Calculated properties

Mn substituting for Ni at the Σ5 (210)[001] symmetric tilt grain boundary in fluorite NiSi2, substituting for Ni on the boundary plane, one solute atom per 1.30 nm²
functional: r2SCAN
remark: not checked against measurements
solute binding energy relative to a substitutional site in bulk NiSi2, negative if bound: 0.48 eV